Simulation summary

α-cristobalite SiO2(101) slab bearing 4.9 single silanols (≡Si-OH) per square nanometer of surface, band of the antisymmetric Ru-C stretch of CH bonded to two C and Ru (mixed with the skeletal bend at CH bonded to two C and Ru; one mode per cell) at the reacting site before the step O-Ru(C5H5)* + H2O + H2O → O-Ru(OH)* + CpH + H2O (earlier: RuCp2 binds at O-H and loses Cp as CpH), simulation cell of 1.6 nm²
functional: rev-vdW-DF2
remark: not checked against measurements
IR intensity per cell with the field normal to the surface: 1.6 km/mol